When As1 Ba1 Lu1 O6 Sr1 (#216) is calculated with MACE-MPA-0 (machine-learned potential), the formation energy from the elements is -2.78 eV per atom.
We ran r2SCAN+rVV10 on Pt1 S3 Se3 Ti2 (#156) (remark: doubtful: it includes the strain energy of another functional's geometry) and found that its formation energy from the elements is -1.11 eV per atom.
When Fe1 In3 (#136) is calculated with LDA (remark: doubtful: it includes the strain energy of another functional's geometry), the formation energy from the elements is -0.03 eV per atom.
When Ge1 Ni1 Ta1 (#62) is calculated with rSCAN (remark: doubtful: it includes the strain energy of another functional's geometry), the formation energy from the elements is -0.45 eV per atom.
When Br1 Cl3 Cs2 In1 K1 (#6) is calculated with PET-OMAD-S (machine-learned potential), the formation energy from the elements is -1.64 eV per atom.
As measured, GeO2 (phase not stated) has a formation enthalpy of -580 kJ/mol (298 K). When GeO2 (Pnma) is calculated with HSE06, the formation energy from the elements is -1.64 eV per atom.
We ran SCAN on B2 Mo2 V1 (#127) and found that its formation energy from the elements is -0.58 eV per atom.
When Ba3 Hf3 P1 Sb5 (#8) is calculated with r²SCAN, the formation energy from the elements is -0.98 eV per atom.
We ran r2SCAN+SOC on C4 Ta1 V1 W2 (#166) and found that its formation energy from the elements is -0.20 eV per atom.
When Mg1 O5 Zr2 (#63) is calculated with LDA (remark: doubtful: it includes the strain energy of another functional's geometry), the formation energy from the elements is -3.61 eV per atom.
When Eu2Pd4AsP3 (Amm2) is calculated with r²SCAN, the formation energy from the elements is -0.97 eV per atom.
When Ca2 Pb1 Se3 Sr1 Te1 (#6) is calculated with r2SCAN+rVV10 (remark: doubtful: it includes the strain energy of another functional's geometry), the formation energy from the elements is -1.81 eV per atom.
We ran r²SCAN on Mg3S2Se (Immm) and found that its formation energy from the elements is -1.61 eV per atom.
When Zn3Se2Te (I-4m2) is calculated with PBEsol, the formation energy from the elements is -0.56 eV per atom.
When Al2 B1 La1 Pt2 (#123) is calculated with MS-PBEl, the formation energy from the elements is -0.73 eV per atom.
When Al1 Ga1 In2 S4 (#121) is calculated with LDA (remark: doubtful: it includes the strain energy of another functional's geometry), the formation energy from the elements is -0.78 eV per atom.